Calculated properties

Q: What does PBEsol+D3 give for LiClF6 (R-3) (remark: doubtful: it relaxed to a cell whose proportions differ from the given one's by over 8%)?
A: The directional harmonic mean hole mass ⟨1/mh*⟩⁻¹ is 2.917 m0.

Q: What does PBEsol give for Ca2MgAg4Ga3 (P-4m2)?
A: The cell volume per atom is 21 Å³ per atom.

Task: estimate the r2SCAN result for TiRh2Al5 (Cm).
Answer: enthalpy of formation -0.6 eV per atom

Task: estimate the SevenNet-l3i5 (machine-learned potential) result for ordered Sn0.5Si0.5O2 (F-43m).
Answer: speed of sound (longitudinal, polycrystalline) 7.022 km s⁻¹, polycrystalline transverse sound velocity 2.864 km s⁻¹ and θD from the mean sound velocity 340.6 K

Q: What does PET-OMAD-S (machine-learned potential) give for AgSnSb (F-43m) (remark: without LO-TO splitting)?
A: The highest-frequency Γ mode without LO–TO splitting is 105 cm⁻¹.

Q: What does PBEsol give for Cr2BiTe6 (P-31m)?
A: The magnetization M is 0.5 μ_B/atom.

Task: estimate the r2SCAN result for a nanosheet of Bi2O2ClBr (biaxial in-plane strain ε = +2%) (remark: without LO-TO splitting).
Answer: highest-frequency Γ mode without LO–TO splitting 515 cm⁻¹

Q: What does OFR2 give for Sr2BiNbO6 (C2/m)?
A: The enthalpy of formation is -2.6 eV per atom.